Calculated properties

According to r2SCAN with HSE06 band edges, F on S's site in MgIn2S4 (Fd-3m) (remark: further charges may be stable) has a number of unpaired electrons (q = +1) of 0.00 and a number of unpaired electrons (q = 0) of 1. At the r2SCAN with HSE06 band edges level, a Si-on-As substitution in AgSrAsO4 (#63) (remark: further charges may be stable) shows a number of unpaired electrons (q = 0) of 1 and a number of unpaired electrons (q = -1) of 0.00.